Computed values

We ran rev-vdW-DF2 on Hf in place of one Ni atom in the top plane of the ferromagnetic Ni(100) surface and found that its Δz of Hf from the topmost clean-surface atoms (positive outward) is 0.35 Å, its off-site displacement of Hf is 0.35 Å, its nearest-neighbor Hf–Ni distance is 2.53 Å, its Bader charge of the hafnium atom is 1.34 e, its ΔM_slab is -3.6 Bohr magnetons and its maximum relaxation distance of any host atom is 0.03 Å.